First-principles data

According to RPBE-D3//r2SCAN+rVV10, CH4 on non-crystalline HfO2 with 6.7 F per nm² (adsorbed as the whole molecule, 0.84 per square nanometre) (remark: not checked against measurements; one small patch, and a learned potential made the glass; the surface is metastable, as it has a lower form) has an adsorption energy (negative if bound) of -0.27 eV.
According to ωB97M-V//r2SCAN+rVV10, SiCl4 adsorbate on Si–H-functionalized α-cristobalite SiO2(101) (Si–H: 4.9 nm⁻²) (adsorbed as the whole molecule, 0.61 per square nanometre) (remark: not checked against measurements) has an adsorption energy (negative if bound) of -0.37 eV.
At the r2SCAN+rVV10 level, HexSH adsorbed on amorphous Al2O3 with 7.2 OH per nm² (coverage 0.45 per nm², intact) (remark: not checked against measurements; one small patch, and a learned potential made the glass; the surface is metastable, as it has a lower form) shows an adsorption energy (negative if bound) of -1.09 eV.
According to rev-vdW-DF2//r2SCAN+rVV10, ZrCl4 adsorbed on bare Si(100), with buckled dimers (p(2×2)) (coverage 0.85 per nm², intact) (remark: the same calculation in r2SCAN+rVV10 missed its lab check; partly dissociated, with a bond stretched by over 18%; at best metastable, as a reacted form is lower in r2SCAN+rVV10) has an adsorption energy (negative if bound) of -1.51 eV.